r²SCAN+rVV10 gives the band of the antisymmetric C-H stretch of CH3 bonded to Si (4 modes per cell) at the reacting site before the step O-H* + O-SiMe2(NMe2)* → (O)2SiMe2* + HNMe2 (earlier: SiMe2(NMe2)2 binds at O-H and loses NMe2 as HNMe2) on a-SiO2 with 4.1 surface OH sites per nm² (computational cell 1.5 nm² in area) (remark: such values missed their lab check in r2SCAN+rVV10; one small patch, and a learned potential made the glass) a harmonic wavenumber (intensity-weighted mean) of 3100 cm-1, an anharmonic wavenumber (Morse estimate) of 2974 cm-1 and a harmonic wavenumber with D in place of H of 2293 cm-1.
PBEsol at r²SCAN's lattice predicts that N on Si's site in β-Si3N4 (P63/m) (charge +2, Cs symmetry, local vibrational mode: the highest of 4) has a harmonic wavenumber of 1198 cm-1.
rev-vdW-DF2 gives the band of the rock of CH3 bonded to Si (the highest in wavenumber of 3 such; 3 modes per cell) at the reacting site after the step Si-H* + SiMe3Cl → Si-SiMe3* + HCl on H-terminated Si(100)-(2×1) (one H per dimer atom) (computational cell 1.2 nm² in area) (remark: the product may have lower forms) a harmonic wavenumber (intensity-weighted mean) of 833 cm-1.
r2SCAN gives interstitial H next to interstitial N in 4H-SiC (P63mc) (4H polytype, charge +1, Cs symmetry, local vibrational mode: the 4th highest of 5, a bend or wag of H across its bond to C) a harmonic wavenumber of 1090 cm-1 and a harmonic wavenumber (¹³C in place of ¹²C at a C 1.09 Å from the defect's H) of 1089 cm-1.
r²SCAN+rVV10 predicts that a gain peak (mostly the O-H stretch of weakly hydrogen-bonded OH bonded to two Al) in the infrared difference spectrum (after less before, reacting groups only, field normal to the surface, 20 cm-1 line width) of the step O-H* + SiMe3Cl → O-SiMe3* + HCl on α-Al2O3(0001) (hydroxylated, bridging OH: 15.3 nm⁻²) (computational cell 1.4 nm² in area) (remark: such values missed their lab check in r2SCAN+rVV10; the product may have lower forms) has a harmonic wavenumber of 3845 cm-1.
RPBE at r²SCAN's lattice predicts that a silicon-on-hafnium substitution neighboring interstitial copper (Si(Hf)–Cu(i)) in baddeleyite-type hafnium dioxide (charge -1, C1 symmetry, local vibrational mode: the highest of 2, mainly a stretch of O-Si) (remark: its lab check passed, but had no case like this; may lie within the host's longitudinal optical band) has a harmonic wavenumber of 842 cm-1.
PBEsol predicts that the band of the antisymmetric N-H stretch of weakly hydrogen-bonded NH2 bonded to Al (6 modes per cell) at the reacting site before the step N-H* + HfCl4 → N-HfCl3* + HCl on (10-10) face of AlN whose topmost Al atoms each carry one NH2 and whose topmost N atoms each carry one H (computational cell 0.9 nm² in area) has a harmonic wavenumber (intensity-weighted mean) of 3467 cm-1.
ωB97X-D3(BJ) gives gaseous RuO2H⁻ (singlet, anion of: hydridodioxoruthenium) a harmonic wavenumber (mode 1 of 6 in ascending order) of 289 cm-1, a harmonic wavenumber (mode 2 of 6 in ascending order) of 345 cm-1, a harmonic wavenumber (mode 3 of 6 in ascending order) of 704 cm-1, a harmonic wavenumber (mode 4 of 6 in ascending order) of 955 cm-1, a harmonic wavenumber (mode 5 of 6 in ascending order) of 1010 cm-1 and a harmonic wavenumber (mode 6 of 6 in ascending order) of 1959 cm-1.
PBEsol predicts that a vacancy of Se next to interstitial H in 2H-WSe2 (P63/mmc) (2H polytype, at the measured lattice, charge +1, C3v symmetry, local vibrational mode: the 2nd highest of 2, 2-fold degenerate) has a harmonic wavenumber of 817 cm-1.
RPBE at r²SCAN's lattice gives a missing hafnium atom neighboring interstitial hydrogen (V(Hf)–H(i)) in monoclinic HZO (HfZrO4) (Pc) (polar orthorhombic phase, Hf and Zr in alternate (001) planes, charge -3, C1 symmetry, local vibrational mode: the highest of 2, mainly a stretch of O-H) a harmonic wavenumber of 3661 cm-1.
HSE06 at r²SCAN's lattice predicts that a beryllium-on-gallium substitution neighboring interstitial hydrogen (Be(Ga)–H(i)) in monoclinic gallia (charge 0, at a 4-fold site of Ga, Cs symmetry, local vibrational mode: the highest of 3, mainly a stretch of O-H) has a harmonic wavenumber of 3750 cm-1.